Simulation summary

crystal & symmetry & case & theory & remark & result & lab value \\
\hline
CsMg2Cd2As3 & P4mm, tetragonal & neutral vacant arsenic site (next to 4 Mg), 32-atom host supercell & HSE06 & - & calculated largest gap near EF 1.111 eV; calculated energy of the lowest unoccupied state relative to the highest occupied state 0.000 eV & - \\
Co2S25 & P1 & far pair & HSE06 & - & calculated largest gap near EF 0.640 eV; calculated energy of the lowest unoccupied state relative to the highest occupied state 0.640 eV; total magnetic moment per cell 2 μ_B; maximum site-projected spin moment 1.774 μ_B & - \\
ReSeTe & - & neutral vacant selenium site (site 1 of 2) in a sheet, 36-atom host supercell & HSE12s+SOC & - & calculated largest gap near EF 0.804 eV; calculated energy of the lowest unoccupied state relative to the highest occupied state 0.804 eV & - \\
Ag4Te11SI4 & P1, triclinic & distant dopant pair & DD-RSH-CAM & - & calculated largest gap near EF 1.813 eV; calculated energy of the lowest unoccupied state relative to the highest occupied state 1.813 eV & - \\
ordered Sc0.5In0.5N & Pmc21, orthorhombic & - & MVS & - & calculated largest gap near EF 2.468 eV; calculated energy of the lowest unoccupied state relative to the highest occupied state 2.468 eV & - \\
Ag2S2O7 & P-1, triclinic & gold substitutional on silver (5-fold site), 1/8 substitution & HSE06 & - & calculated largest gap near EF 3.793 eV; calculated energy of the lowest unoccupied state relative to the highest occupied state 3.793 eV & - \\
MgTiNb2O8 & C2, monoclinic & - & HSE06 & - & calculated largest gap near EF 4.129 eV; calculated energy of the lowest unoccupied state relative to the highest occupied state 4.129 eV & - \\
half-Heusler TiPtGe & F-43m & - & LDA & - & calculated largest gap near EF 0.845 eV; calculated energy of the lowest unoccupied state relative to the highest occupied state 0.845 eV & - \\
TeBr4 & P-1, triclinic & neutral native tellurium interstitial, 30-atom host supercell & HSE06+D3(BJ) & - & calculated largest gap near EF 1.885 eV; calculated energy of the lowest unoccupied state relative to the highest occupied state 1.885 eV & - \\
MgZn2S3 & P31m, trigonal & arsenic substitutional on sulfur (next to 4 Zn), 1/18 substitution & HSE06 & - & calculated largest gap near EF 2.663 eV; calculated energy of the lowest unoccupied state relative to the highest occupied state 0.000 eV; total magnetic moment per cell 1 μ_B; maximum site-projected spin moment 0.280 μ_B & - \\
Gd3Cu3Sb4 & I-43d, cubic & neutral vacant gadolinium site, 40-atom host supercell & HSE06 & doubtful & calculated largest gap near EF 0.505 eV & - \\
keatite (SiO2) & - & selenium substitutional on oxygen (site 1 of 3), 1/24 substitution & HSE06 & - & calculated largest gap near EF 5.487 eV; calculated energy of the lowest unoccupied state relative to the highest occupied state 5.487 eV & undoped SiO2 (phase not stated): band gap 9.0 eV (300 K) \\